When hexagonal ordered Ta0.5Nb0.5N (11-20) (P-6m2) (4.4 Å thick layer) is calculated with PBE, the vacuum work function is 4.07 eV.